Ta2SnTe3S3 (Cm) was studied in optPBE-vdW, where its ΔHf equals -0.59 eV/atom.
Within DFT (LDA), Pt₂Ag (I4/mmm) (remark: doubtful: it includes the strain energy of another functional's geometry) is found to have a ΔHf of 0.03 eV/atom.
In4Ga2P5As (P3m1) was studied in PET-MAD-S 1.6 (machine-learned potential), where its ΔHf equals -0.38 eV/atom.
Sc₂FeGaC (P4/mmm) was studied in hybrid DFT (HSE06), where its ΔHf equals -0.27 eV/atom.
MgFeCl₆ (R3̄) (ferromagnetic) was studied in DFT (PBEsol), where its ΔHf equals -1.01 eV/atom.
Within hybrid DFT (HSE06), BeAg₂SnS₄ (I4̄2m) (remark: doubtful: it includes the strain energy of another functional's geometry) is found to have a ΔHf of -0.49 eV/atom.
Within PET-MAD-S 1.6 (machine-learned potential), orthorhombic Ti₃Sn is found to have a ΔHf of -0.33 eV/atom.
Within r2SCAN-L, CoFeAs (P4/nmm) is found to have a ΔHf of -0.05 eV/atom.